We ran LDA on La-doped polar orthorhombic HfO2 (Pca2₁) with La on 6.25% of cation sites, compensating vacancies on 1.56% of O sites, and the dopants filling adjacent cation planes normal to b in turn (zero stress, Hf30La2O63 supercell, single domain, axis 1 ∥ long axis, axis 3 ∥ P (fluorite reference)) (remark: not checked against measurements) and found that its elastic tensor component C44 is 92 GPa, its elastic tensor component C55 is 88 GPa and its elastic tensor component C66 is 124 GPa.
When the elementary step Ru(acac)3* → Ru(acac)2* + acac* on Ru(0001) with 5.7 NH nm⁻² preadsorbed (1.59 nm² cell, acac: acetylacetonate) is calculated with r2SCAN+rVV10//rev-vdW-DF2 (remark: the same calculation in rev-vdW-DF2 missed its lab check on clean surfaces' barriers; the barrier may be far too high, as the path may not begin at the reactant's lowest pose; DFT didn't follow the whole path; the clean surface's value is doubtful), the ETS(covered) − ETS(clean), both relative to the gas phase is 1.62 eV.
We ran r2SCAN+rVV10 on the band of the bend of OH bonded to two Zr (the highest in wavenumber of 4 such; 3 modes per cell) at the reacting site before the step O-H* + SiMe3(NMe2) → O-SiMe3* + HNMe2 on OH-terminated monoclinic ZrO2(001) (7.5 bridging OH nm⁻²) (in-plane cell area of 1.1 nm²) (remark: such values missed their lab check in r2SCAN+rVV10) and found that its intensity-weighted centroid of the harmonic frequencies is 1033 cm⁻¹ and its ω_harm (D in place of H) is 749 cm⁻¹.
When the cleavage of the Mo–O bond by H3PO4 in water for the MoO2(OH)-OMoO2OH cluster model of MoO3 (2 additional explicit water molecules, 1 M etchant, pathway in which the metal first binds the incoming group) is calculated with PBE0-D3(BJ)/SMD//B3LYP-D4 (remark: this method missed its lab check; the change with temperature is unreliable; a lower path may exist; the metal has fewer neighbors than in many solids, so may react far more easily than its film; the metal may hold too few waters; ωB97M-V's barriers on metals are below measured ones; forms with a further bridge, which can be much lower, were left out), the log10 of the pseudo-first-order Eyring rate constant per bond in s⁻¹ at 80 °C and 1 mol/L etchant is 6.6 and the log10 of the pseudo-first-order Eyring rate constant per bond in s⁻¹ at 160 °C and 1 mol/L etchant is 5.8.